Calculated properties

Within r2SCAN, ZrNb5N6 in R32 (+4.5% biaxial strain in the (10-10) plane, other dimensions held) is found to have a strain energy of 93.31 meV/atom and an avg. in-plane stress (+ = tension) of 27.77 GPa.